Formula, Symmetry, Functional, Average vibrational frequency of the palladium atoms [cm⁻¹], Average vibrational frequency of the antimony atoms [cm⁻¹], Average vibrational frequency of the oxygen atoms [cm⁻¹]
PdSb₂O₆, P4₂/mnm, r2SCAN meta-GGA, 182, 231, 455